First-principles data

Task: estimate the PBEsol result for IrLi2O6Re in R3 (-1% isotropic strain within the (0001) plane).
Answer: out-of-plane strain ε_⊥ for the (0001) orientation 1.121 %

Task: estimate the PBEsol result for CoOSZn in P3m1 (+2.4% isotropic strain within the (0001) plane).
Answer: out-of-plane strain ε_⊥ for the (0001) orientation -1.758 %

Task: estimate the PBEsol result for zinc monosulfide (ZnS) in P6_3mc (-1% isotropic strain within the (0001) plane).
Answer: out-of-plane strain ε_⊥ for the (0001) orientation 0.663 %

Q: What does PBE give for YSc2In2N5 in R-3m (-1.5% biaxial strain in the (0001) plane)?
A: The out-of-plane strain ε_⊥ for the (0001) orientation is 0.797 %.

Q: What does PBE+D3(BJ) give for MoReS3Se in P3m1 (+0.5% isotropic strain within the (0001) plane)?
A: The out-of-plane strain ε_⊥ for the (0001) orientation is -0.437 %.

Task: estimate the PBE result for CuPt-ordered GaInSb2 in R3m (-2.25% isotropic strain within the (0001) plane).
Answer: out-of-plane strain ε_⊥ for the (0001) orientation 1.165 %

Task: estimate the rev-vdW-DF2 result for 2H-WTe2 in P63/mmc (+0.75% biaxial strain in the (0001) plane).
Answer: out-of-plane strain ε_⊥ for the (0001) orientation -0.373 %

Task: estimate the PBE result for InN6Sc2Y3 in P3m1 (-1% isotropic strain within the (0001) plane).
Answer: out-of-plane strain ε_⊥ for the (0001) orientation 0.496 %

Q: What does PBE give for PdRuSi4 in R-3m (-0.5% isotropic strain within the (0001) plane)?
A: The out-of-plane strain ε_⊥ for the (0001) orientation is 0.559 %.

Task: estimate the PBEsol result for WC-type molybdenum mononitride in P-6m2 (+3% isotropic strain within the (0001) plane).
Answer: out-of-plane strain ε_⊥ for the (0001) orientation -1.778 %

Task: estimate the PBEsol result for HgCd2S2Se in P3m1 (-2.4% biaxial strain in the (0001) plane).
Answer: out-of-plane strain ε_⊥ for the (0001) orientation 2.246 %

Task: estimate the PBE result for GaBP2 in R3m (+0.8% biaxial strain in the (0001) plane).
Answer: out-of-plane strain ε_⊥ for the (0001) orientation -0.262 %

Q: What does PBE+D3(BJ) give for HfTe2 in P-3m1 (+1% biaxial strain in the (0001) plane)?
A: The out-of-plane strain ε_⊥ for the (0001) orientation is -0.423 %.

Q: What does PBE+D3(BJ) give for InVP2I2 in P-6m2 (+1% biaxial strain in the (0001) plane)?
A: The out-of-plane strain ε_⊥ for the (0001) orientation is -0.239 %.

Q: What does PBE+D3(BJ) give for Ga2SeTe in P3m1 (+0.8% isotropic strain within the (0001) plane)?
A: The out-of-plane strain ε_⊥ for the (0001) orientation is -0.578 %.

Task: estimate the r2SCAN result for N8Nb5Ta3 in P3m1 (-2.4% isotropic strain within the (0001) plane).
Answer: out-of-plane strain ε_⊥ for the (0001) orientation 0.893 %

Q: What does r²SCAN+D3(BJ) give for MoSe3TeW in P3m1 (-2.4% isotropic strain within the (0001) plane)?
A: The out-of-plane strain ε_⊥ for the (0001) orientation is 1.083 %.

Task: estimate the PBE result for hexagonal tungsten silicide in P6_222 (-1.5% isotropic strain within the (0001) plane).
Answer: out-of-plane strain ε_⊥ for the (0001) orientation 1.099 %

Task: estimate the PBE result for CCr4Mo4N7 in P3m1 (-2% isotropic strain within the (0001) plane) (remark: doubtful).
Answer: out-of-plane strain ε_⊥ for the (0001) orientation 1.050 %

Q: What does PBE give for CoFe in P-6m2 (-1.5% isotropic strain within the (0001) plane)?
A: The out-of-plane strain ε_⊥ for the (0001) orientation is 1.149 %.

Q: What does PBEsol give for CuGaSe2 in P63/mmc (-3% biaxial strain in the (0001) plane)?
A: The out-of-plane strain ε_⊥ for the (0001) orientation is 1.054 %.

Task: estimate the PBEsol result for Li2NbO6Ta in R-3 (+1.6% isotropic strain within the (0001) plane).
Answer: out-of-plane strain ε_⊥ for the (0001) orientation -1.138 %

Task: estimate the PBEsol result for CdPbSSe in R3m (+0.8% biaxial strain in the (0001) plane).
Answer: out-of-plane strain ε_⊥ for the (0001) orientation -0.893 %

Task: estimate the PBEsol result for MgZn in P6_3/mmc (+1% isotropic strain within the (0001) plane).
Answer: out-of-plane strain ε_⊥ for the (0001) orientation -0.962 %